Calculated properties

compound; space group; case; method; remark; result
tetragonal GeTaNbO6; P4_2nm; -; LDA; doubtful; electron effective mass m* 0.95 m_e
LuYAu2Bi4; P4mm; -; MACE-MPA-0 (machine-learned potential); -; formation enthalpy -0.49 eV per atom
trigonal Cd3ZnSe2Te2; P3m1; -4.5% strain along the [0001] axis, no transverse cell relaxation; HSE06@PBE; -; calculated smallest valence-to-conduction band gap at the same k-point 0.890 eV
orthorhombic SbB7N8; Imm2; -; PBE+D3(BJ); -; DOS near EF (about ±0.4 eV) 0.138 states/eV per atom
orthorhombic ScAlN2; Pna2_1; -; rev-vdW-DF2; doubtful: it includes the strain energy of another functional's geometry; formation enthalpy -1.70 eV per atom
rhombohedral NaBiTiSnO6; R3; -3% uniaxial strain parallel to [11-20]; SCAN; -; directionally averaged hole effective mass (harmonic mean) 1.672 m_e
cubic TiMoAl; F-43m; -; WC; -; average volume per atom 18.5 Å^3/atom
tetragonal VMnP; P4/nmm; biaxial ε∥ = +3%, (110) plane; MACE-MPA-0 (machine-learned potential); -; average volume per atom 12.3 Å^3/atom
CaZn2Cu3; Cmmm; -3% uniaxial strain along [100]; SevenNet-0 (machine-learned potential); -; average volume per atom 16.0 Å^3/atom
wurtzite cadmium(II) selenide; P6_3mc; -; SevenNet-l3i5 (machine-learned potential); without LO-TO splitting; highest Γ-point phonon frequency 171 1/cm
tetragonal Ca2In3As3; P4mm; -1% uniaxial strain parallel to [110]; PBEsol; -; average Poisson strain 0.314 %
hexagonal TmLa; P-6m2; -; MACE-MPA-0 (machine-learned potential); -; bulk modulus K 35 GPa